DFT results

Formula	Space group	Theory	Static dielectric constant
Y<sub>5</sub>Nb<sub>2</sub>O<sub>12</sub>	C2/m	r²SCAN and HSE06	17.3